Calculated properties

Compound & System & Method & Remark & Result \\
\hline
surface-bound CO on the (100) facet of rhodium & surface cell area 1.16 nm² & optB88-vdW//rev-vdW-DF2 & a forced packing, past saturation; lies above a mixture of thinner and denser layers in rev-vdW-DF2 & mean adsorption energy per adsorbate (negative if bound) (14.6 per nm²) -1.51 eV \\
AlCl adlayer on the Al-terminated Ni2Al3 (10-11) facet & surface cell area 1.21 nm² & RPBE//rev-vdW-DF2 & not checked against measurements; lies above a mixture of thinner and denser layers in rev-vdW-DF2 & mean adsorption energy per adsorbate (negative if bound) (4.1 per nm²) -1.73 eV \\